First-principles data

When AsCsH2 (No. 5) is calculated with GGA-PBEsol, the transverse speed of sound in a polycrystal is 1.460 km/s and the elastic Debye temperature is 171.4 K.
We ran GGA-PBEsol on Al4As2PSb (No. 160) and found that its transverse speed of sound in a polycrystal is 3.219 km/s and its elastic Debye temperature is 371.4 K.
We ran PET-MAD-S 1.6 (machine-learned potential) on AgAu5Fr2S4 (No. 2) (remark: doubtful: it relaxed to a cell whose proportions differ from the given one's by over 8%) and found that its transverse speed of sound in a polycrystal is 0.910 km/s and its elastic Debye temperature is 96.02 K.
We ran GGA-PBEsol on HgZn2S2Se (Imm2) and found that its transverse speed of sound in a polycrystal is 2.032 km/s and its elastic Debye temperature is 241.9 K.
We ran CAM-B3LYP on Zn2Ge2P2SbAs (P1) and found that its transverse speed of sound in a polycrystal is 3.211 km/s and its elastic Debye temperature is 373.4 K.
We ran r²SCAN on CrO6Pb2Sb (No. 12) and found that its transverse speed of sound in a polycrystal is 2.947 km/s and its elastic Debye temperature is 422.2 K.
We ran DFT-LDA on CsKCd2SPo2 (Cm) and found that its transverse speed of sound in a polycrystal is 1.161 km/s and its elastic Debye temperature is 119.0 K.
We ran GGA-PBEsol on NP3Zr4 (No. 221) and found that its transverse speed of sound in a polycrystal is 3.783 km/s and its elastic Debye temperature is 492.3 K.
We ran HSE on As2BaGe2Rh4Sr (No. 38) and found that its transverse speed of sound in a polycrystal is 2.429 km/s and its elastic Debye temperature is 293.8 K.
We ran GGA-PBEsol on Co2FeIn4 (No. 139) (remark: doubtful) and found that its transverse speed of sound in a polycrystal is 2.613 km/s and its elastic Debye temperature is 339.0 K.
We ran GGA-PBEsol on Au2Bi2Si (No. 11) and found that its transverse speed of sound in a polycrystal is 0.943 km/s and its elastic Debye temperature is 110.4 K.
We ran PET-OMat-S (machine-learned potential) on Y2ZrC2N (C2/m) and found that its transverse speed of sound in a polycrystal is 4.087 km/s and its elastic Debye temperature is 551.4 K.
When TaPd2 (Cmcm) is calculated with r²SCAN (remark: doubtful), the transverse speed of sound in a polycrystal is 2.185 km/s and the elastic Debye temperature is 292.2 K.
When Al2EuNiZn (No. 107) is calculated with HSE, the transverse speed of sound in a polycrystal is 2.167 km/s and the elastic Debye temperature is 270.4 K.
We ran GGA-PBEsol on As2CoHfSr (No. 119) and found that its transverse speed of sound in a polycrystal is 1.946 km/s and its elastic Debye temperature is 236.5 K.
When GaB4P4Sb (Imm2) is calculated with GGA-PBEsol, the transverse speed of sound in a polycrystal is 4.956 km/s and the elastic Debye temperature is 671.7 K.
When Ca3MgSe4 (No. 221) is calculated with PET-OMAD-S (machine-learned potential), the transverse speed of sound in a polycrystal is 2.942 km/s and the elastic Debye temperature is 336.0 K.
We ran PET-OMat-S (machine-learned potential) on PdTiZr (No. 63) and found that its transverse speed of sound in a polycrystal is 2.318 km/s and its elastic Debye temperature is 294.8 K.
We ran PET-OMAD-S (machine-learned potential) on CuGaSeTe (No. 9) and found that its transverse speed of sound in a polycrystal is 2.051 km/s and its elastic Debye temperature is 236.7 K.
We ran GGA-PBEsol on As4CdSr4Zn (No. 8) and found that its transverse speed of sound in a polycrystal is 2.295 km/s and its elastic Debye temperature is 252.4 K.
When MgZn4SeTe4 (Imm2) is calculated with GGA-PBEsol, the transverse speed of sound in a polycrystal is 1.979 km/s and the elastic Debye temperature is 217.8 K.
When Mg2ZrS2O2 (Cm) is calculated with MACE-MPA-0 (machine-learned potential), the transverse speed of sound in a polycrystal is 3.047 km/s and the elastic Debye temperature is 386.7 K.
When Be2S3TeZn2 (No. 6) is calculated with GGA-PBEsol, the transverse speed of sound in a polycrystal is 3.170 km/s and the elastic Debye temperature is 397.3 K.
We ran GGA-PBEsol on ScTaN2O (Ima2) and found that its transverse speed of sound in a polycrystal is 3.807 km/s and its elastic Debye temperature is 560.2 K.